Calculated properties

According to rev-vdW-DF2, CHCHCH adsorbed on the (010) surface of NiSi with mixed Ni/Si termination (lattice parameters b < a < c) has a shortest C-Si distance (adsorbate C, surface Si) of 1.88 angstrom, a shortest C-Ni distance (adsorbate C, surface Ni) of 2.11 angstrom, a longest C-H bond length in the adsorbate of 1.11 angstrom and a longest C–C bond in the adsorbed species of 1.50 angstrom.
At the rev-vdW-DF2 level, HCO adsorbed on Si-terminated ZrSi2(021) (axes c < a < b) shows a shortest C-Si distance (adsorbate C, surface Si) of 1.87 angstrom, a shortest C-Zr distance (adsorbate C, surface Zr) of 2.50 angstrom, a shortest O-Zr distance (adsorbate O, surface Zr) of 2.18 angstrom, a carbon–hydrogen bond length in the adsorbate of 1.11 angstrom and a carbon–oxygen bond length in the adsorbate of 1.29 angstrom.